DFT results

With r2SCAN, we obtain for N dopant on the Si lattice site at the Shockley partial with 90° between its line and Burgers vector in cubic silicon (Si) in No. 227 (Burgers vector 1/6⟨112⟩, line along ⟨110⟩, glide plane (111), core structure: glide set, with the double-period reconstruction, one defect per 15.4 Å of line) a distance from N to its nearest atom (in the bulk, charge 0) of 1.84 Å, a Löwdin charge of N (in the bulk, charge 0) of -0.86 e, a Hirshfeld moment of N (in the bulk, charge 0) of 0.07 μB and a relaxation volume (in the bulk, charge 0) of -18.7 Å³.